Ge(111) with a full Cl monolayer, one per outermost Ge, plus 14.4 adsorbed O per nm², cell area 1.25 nm² by r2SCAN+rVV10 (remark: a rebuilt layer, which a real surface needn't reach; from a provisional projection) → ICOHP_avg(O–Ge) for introduced O bound to 2 Ge (the highest of them more than 0.6 Å above that O) -7.45 eV, average ICOBI(O–Ge) (added O bound to 2 Ge, one or more of which sit over 0.6 Å above it) 0.76